According to GGA-PBEsol, CaCdPb(10-10) (P-62m) (20.0 Å film) has a near-Fermi-level density of states (DOS, window half-width ≈ 0.2 eV) of 0.306 states/eV per atom. According to GGA-PBEsol, a neutral V_{In} center in InN4Sc2Y (P2/m) (32-atom cell) (remark: doubtful) has a total magnetic moment per cell of 0.301 μ_B and a largest single-site spin moment (m_max) of 0.044 μ_B. At the DFT-LDA level, a neutral Ge vacancy (site 4 of 5) in GeC (P3m1) (30-atom cell, C-rich) (remark: doubtful: it includes the strain energy of another functional's geometry) shows an energy of formation of 8.12 eV. At the GGA-PBE level, a neutral V_{Ir} center (site 2 of 2) in Ir2O8RuW (Pmmm) (24-atom cell) shows a near-Fermi-level density of states (DOS, window half-width ≈ 0.4 eV) of 0.551 states/eV per atom.